Computed values

r2SCAN predicts that Fe3NiLi4O8 [Cm, no. 8] has a net spin moment of 0.00 Bohr magnetons per atom. PBEsol+DMFT at 600 K, paramagnetic gives Mo3Li3O8 [R3m, no. 160] (double counting: following, kelvin: 600) a DMFT-calculated electronic gap of the paramagnet of 0.0 eV, a DFT+DMFT mass enhancement factor of 1.4, a γ_DMFT per f.u. of 45.6 mJ/(mol K²), a maximum persistent local magnetic moment along one axis in the paramagnetic state (DMFT) of 0.3 Bohr magnetons and a largest single-axis instantaneous local moment from dynamical mean-field theory of 1.61 Bohr magnetons.